Calculated properties

DFT (LDA) gives a Rh3Ni(111) slab [Pm-3m] (10.7 Å thick layer) an electronic DOS in a window of about ±0.2 eV centered on the Fermi energy of 1.885 states/eV per atom, a spin polarisation near the Fermi level of 1.42 % and a highest spin magnetic moment among all atomic sites of 0.751 Bohr magnetons.